Simulation summary

According to PET-MAD-S 1.6 (machine-learned potential), Sn4GeC3 (space group #215) has an arithmetic mean of the Voigt and Reuss shear moduli of 51.78 GPa, a Young's modulus E in the Hill approximation of 132.5 GPa, a single-crystal elastic constant C11 of 147.8 GPa, a single-crystal elastic constant C12 of 76.70 GPa, a single-crystal elastic constant C44 of 66.62 GPa and a polycrystalline Poisson's ratio ν (Hill average) of 0.280.
According to rigid-ion Morse (force field), GeSnO4 (space group #164) (under 2 GPa) has a volume per atom of 24.0 A^3/atom.
According to PET-MAD-S 1.6+D3(BJ) (machine-learned potential), MgBrI (space group #156) has a lowest zone-center optical phonon frequency (negative if imaginary) of 81.14 cm⁻¹.
At the DFT-PBEsol level, CeFeSi (space group P4/nmm) shows a total magnetic moment per atom of 0.06 μB/atom.
At the PET-OMat-S (machine-learned potential) level, SrLa2Sn3O9 (space group #164) (under 10 GPa) shows a volume per atom of 13.9 A^3/atom.
According to PET-OMAD-S (machine-learned potential), Ge3Si (space group #164) (remark: without LO-TO splitting) has a highest phonon wavenumber at q = 0 (without LO–TO splitting) of 386 cm⁻¹.
At the DFT-r2SCAN level, Mg7ZnSe8 (space group #65) (remark: doubtful) shows a hole conductivity effective mass (directional harmonic mean) of 0.639 m₀.
According to SevenNet-0 (machine-learned potential), Tl6Sb5Bi (space group #115) (uniaxial strain ∥ [100]: -3%) has an E_strained − E_unstrained of 2.272 meV atom⁻¹ and a uniaxial stress (+ tensile, − compressive) of -0.583 GPa.
According to PET-OMat-S (machine-learned potential), Co5Pd3Si2Ge2 (space group #25) has a formation energy of -0.27 eV per atom.
According to PET-MAD-S 1.6 (machine-learned potential), Na2CsS3 (space group #38) has a lowest zone-center optical phonon frequency (negative if imaginary) of -43.48 cm⁻¹.
At the DFT (LDA) level, BaMnSb2 (space group #139) (biaxially strained by +3% in the (001) plane, cell otherwise fixed) shows a total magnetic moment per atom of 0.00 μB/atom.
At the PBE0@PBE level, Zn2SSe (space group #160) shows a computed E_gap of 3.31 eV.